formula	space group	theory	complexity factor of the holes in HSE06	hole mass in HSE06, in the lightest direction [mₑ]	hole mass in HSE06, in the heaviest direction [mₑ]	least vertical distance from the holes' band to the next, near its edge, in HSE06 [eV]	assured complexity factor of the holes in HSE06	assured density-of-states mass of the holes in HSE06 [mₑ]
Ag2InGaSeS3	P1	HSE06	1.3	0.47	1.50	0.10	1.3	0.98
TlCuHfSe3	Cmcm	HSE06	3.6	0.22	40.25	0.24	3.2	1.01
Ag₂ZnSnTeS₃	Cm, no. 8	HSE06	4.6	0.29	22.99	0.38	3.4	1.53
strontium disulfide (SrS₂)	I4/mcm, no. 140	HSE06	1.4	0.38	2.30	1.19	1.4	0.67
Ag₂HgSiTe₃Se	Cm, no. 8	HSE06	1.3	0.16	1.07	0.20	1.3	0.35
IrSb₂	P2₁/c, no. 14	HSE06	4.6	0.18	0.90	0.44	3.1	0.76
B	Pnnm	HSE06	8.1	0.24	2.29	0.00	8.1	2.18
ZnHfN₂	P3m1, no. 156	HSE06	1.1	0.45	1.69	0.09	1.1	0.62